Calculated properties

HSE06 ΔSCF on r2SCAN geometries predicts that F on Te's site in zinc-blende CdTe (F-43m) (charge -1, atom: Te with 4 Cd at 2.81 to 2.99 Å, 4.6 Å from the defect) (remark: such values missed their lab check, which had only other elements) has a ΔBE(Te 3d) vs. defect-free bulk of -0.49 eV.